Calculated properties

With rev-vdW-DF2, we obtain for the reaction Si3H8* → SiH3SiH2* + SiH3* on Si-terminated tetragonal MoSi2(112) precovered with 16.9 Si per nm² (in-plane cell area 1.24 nm²) (remark: the layer has a lower arrangement that the search missed; the surface itself rearranges; counts from the reactant's rearranged layer) a Si···Si distance in the TS, breaking bond of 2.66 Å, a magnitude of the imaginary vibrational wavenumber at the saddle point, slab kept rigid of 207 1/cm, a net atomic Bader charges summed over the adsorbate in the transition state of 0.01 e and a ZPE difference between transition state and initial state of -0.05 eV.
Calculations on SiH3SiHSiH3* decomposition to SiH3SiH* + SiH3* on an Si-terminated PtSi(011) slab with axes labelled so that b < a < c with rev-vdW-DF2 (remark: an earlier saddle may be higher) yield a Si···Si distance in the TS, breaking bond of 3.04 Å, a magnitude of the imaginary vibrational wavenumber at the saddle point, slab kept rigid of 44 1/cm, a net atomic Bader charges summed over the adsorbate in the transition state of 0.54 e and a ZPE difference between transition state and initial state of -0.03 eV.